Simulation summary

compound & symmetry & system & theory & remark & result \\
\hline
CsW2N6 & Fd-3m & at 10 GPa & PW91 & - & density of states within about 0.4 eV of the Fermi level 0.920 states/eV per atom \\
NbHfO4 & No. 7 & - & DFT-LDA & - & density of states within about 0.4 eV of the Fermi level 0.405 states/eV per atom \\
O$_{5}$PW & Pnma & biaxial ε$_{∥}$ = -0.5%, (001) plane & DFT (PBE) & doubtful & density of states within about 0.4 eV of the Fermi level 0.361 states/eV per atom \\
FeGeSi & Ima2 & antiferromagnetic order between adjacent (110) planes & DFT (PBEsol) & doubtful & density of states within about 0.4 eV of the Fermi level 0.808 states/eV per atom \\
Ge$_{2}$SiTi$_{3}$ & P6$_{3}$/mmc & - & AM05 & - & density of states within about 0.4 eV of the Fermi level 0.391 states/eV per atom \\
CuMo$_{9}$PtTi & P4mm & - & PW91 & - & density of states within about 0.4 eV of the Fermi level 0.828 states/eV per atom \\
Ag$_{5}$InO$_{6}$P & P312 & - & LAK & - & density of states within about 0.4 eV of the Fermi level 0.151 states/eV per atom \\
Al$_{2}$C$_{4}$Cr$_{3}$Ti$_{3}$ & P$\bar{3}$m1 & same cell size and shape as Ti$_{3}$Ta$_{3}$Al$_{2}$C$_{4}$ & r2SCAN meta-GGA & - & density of states within about 0.4 eV of the Fermi level 0.489 states/eV per atom; spin polarisation near the Fermi level 36.91 %; largest spin moment on one atom 2.100 μB \\
HfO$_{8}$TiW$_{2}$ & Cmmm & +0.5% uniaxial deformation along [001] & r2SCAN meta-GGA & - & density of states within about 0.4 eV of the Fermi level 0.378 states/eV per atom; energy relative to the unstrained cell 0.283 meV/atom; uniaxial stress, positive in tension 1.708 GPa \\
O$_{4}$RuTa & Pmn2$_{1}$ & - & r2SCAN meta-GGA & - & density of states within about 0.4 eV of the Fermi level 0.357 states/eV per atom \\
Hf6AlSiC4 & P-6m2 & - & DFT (PBE) & - & density of states within about 0.4 eV of the Fermi level 0.264 states/eV per atom \\
Ta4S3Se5 & Pm & -0.5% biaxial strain in the (001) plane & PBE+D3(BJ) & doubtful & density of states within about 0.4 eV of the Fermi level 0.624 states/eV per atom \\